compound; system; functional; remark; base-10 logarithm of the limiting high-pressure rate constant k∞ in cm³ molecule⁻¹ s⁻¹ at 100 °C; base-10 logarithm of the limiting high-pressure rate constant k∞ in cm³ molecule⁻¹ s⁻¹ at 200 °C; base-10 logarithm of the limiting high-pressure rate constant k∞ in cm³ molecule⁻¹ s⁻¹ at 300 °C; base-10 logarithm of the limiting high-pressure rate constant k∞ in cm³ molecule⁻¹ s⁻¹ at 400 °C
the gas-phase abstraction W(CH3)6 + CH3 → W(CH2)(CH3)5 + CH4; -; transition-state theory with Eckart tunneling on PBE0-D3(BJ)//ωB97X-D3(BJ); not checked against measurements; -15.0; -14.6; -14.3; -14.1
vapor-phase ligand metathesis of NbBr₅ with BCl₃ giving NbBr₄Cl and BBrCl₂; -; transition-state theory with Eckart tunneling on r2SCAN-D4//ωB97X-D3(BJ); not checked against measurements; -18.0; -17.4; -17.0; -16.6
the gas-phase protolysis SiH2I2 + CH3CH2OH → SiHI2OCH2CH3 + H2; -; transition-state theory with Eckart tunneling on ωB97M-V//ωB97X-D3(BJ); this method missed its lab check on rates; -29.8; -26.9; -24.8; -23.4
the gas-phase addition MoO2(acac)2 + BH3 → MoH(O)(BH2O)(acac)2; acac: acetylacetonate; transition-state theory with Eckart tunneling on r2SCAN-D4//ωB97X-D3(BJ); "not checked against measurements; overstated, as the saddle lies below the reactants; may be far slower at low pressure"; -9.2; -9.5; -10.0; -10.5
CrO₂Cl₂(g) + (CH₃)₃CNH₂(g) → CrO₂((CH₃)₃CNH)Cl(g) + HCl(g); -; transition-state theory with Eckart tunneling on r2SCAN-D4//ωB97X-D3(BJ); the same calculation in ωB97M-V missed its lab check on rates; -19.3; -18.5; -17.9; -17.5
the gas-phase protolysis Ti(CH3)Cl3 + HI → TiCl3I + CH4; -; transition-state theory with Eckart tunneling on ωB97M-V//ωB97X-D3(BJ); this method missed its lab check on rates; -24.2; -22.0; -20.5; -19.5
the gas-phase addition WOCl4 + H2S → W(OH)(SH)Cl4; -; transition-state theory with Eckart tunneling on PBE0-D3(BJ)//ωB97X-D3(BJ); "not checked against measurements; may be far slower at low pressure"; -26.4; -23.7; -21.9; -20.6
gas-phase abstraction from W(CH₃)₆ by atomic oxygen to form W(CH₂)(CH₃)₅ and OH; -; transition-state theory with Eckart tunneling on ωB97M-V//ωB97X-D3(BJ) (ωB97X-V for some structures); not checked against measurements; -12.1; -12.0; -11.9; -11.8
vapor-phase ligand metathesis of CuI with SiCl₄ giving CuCl and SiCl₃I; -; transition-state theory with Eckart tunneling on PBE0-D3(BJ)//ωB97X-D3(BJ); not checked against measurements; -19.3; -18.1; -17.3; -16.7
gas-phase reaction Hf(CH₃O)₃I + HI → Hf(CH₃O)₂I₂ + CH₃OH; -; transition-state theory with Eckart tunneling on PBE0-D3(BJ)//ωB97X-D3(BJ); the same calculation in ωB97M-V missed its lab check on rates; -13.4; -13.5; -13.5; -13.5
gas-phase abstraction from SiH(CH₃)₃ by atomic chlorine to form Si(CH₃)₃ and HCl; -; transition-state theory with Eckart tunneling on PW6B95-D3(BJ)//ωB97X-D3(BJ); "in ωB97M-V at 300 °C it's limited by collisions, so only an upper bound; overstated, as the saddle lies below the reactants"; -9.3; -9.3; -9.3; -9.2
the gas-phase protolysis Pt(CH3)CpCl2 + HCl → PtCpCl3 + CH4; -; transition-state theory with Eckart tunneling on ωB97M-V//ωB97X-D3(BJ); this method missed its lab check on rates; -36.4; -31.4; -28.1; -25.8